Calculated properties

| Formula | Space group | Case | Functional | Maximum drift velocity of electrons [10⁷ cm/s] | Field at which electrons reach 90% of their maximum velocity [kV/cm] | Fall of the electrons' velocity between the field of its maximum and twice that field [%] | Drift velocity of electrons at 100 kV/cm [10⁷ cm/s] | Mean energy of electrons at 100 kV/cm [eV] | Mean velocity of electrons over their first 50 nm at 100 kV/cm [10⁷ cm/s] |
|---|---|---|---|---|---|---|---|---|---|
| ordered In0.5Al0.5P | I212121 | bands: hse06, direction: fastest, kelvin: 300, field: 100, length: 50 | ensemble Monte Carlo (on r²SCAN's valleys corrected by HSE06) | 1.05 | 31 | 9 | 0.96 | 0.198 | 1.26 |